DFT results

α-cristobalite SiO₂(101) surface with 4.9 single silanol groups/nm², reaction Ga-O-H* + ZnEt2 → Ga-O-ZnEt* + C2H6 (next cycle's ligand exchange; following O-H* + GaMe3 → O-GaMe2* + CH4 and then O-GaMe2* + H2O → O-GaMe(OH)* + CH4 and then O-GaMe(OH)* + H2O → O-Ga(OH)2* + CH4; the grafted Ga is bonded to one O and one OH of the surface), computational cell spanning 1.63 nm^2 | transition-state theory on r²SCAN+rVV10 (remark: this method missed its lab check on barriers; the starting surface has a lower form) | log10 of the gas-surface reaction rate per available site (s⁻¹) at a reactant partial pressure of 1 Torr and 100 °C -1.0 | log10 of the gas-surface reaction rate per available site (s⁻¹) at a reactant partial pressure of 1 Torr and 200 °C -0.7 | log10 of the gas-surface reaction rate per available site (s⁻¹) at a reactant partial pressure of 1 Torr and 300 °C -0.5 | log10 of the gas-surface reaction rate per available site (s⁻¹) at a reactant partial pressure of 1 Torr and 400 °C -0.3 | log10 of the rate constant (s⁻¹) for reaction from the adsorbed state at 100 °C 1.7 | log10 of the rate constant (s⁻¹) for reaction from the adsorbed state at 200 °C 4.1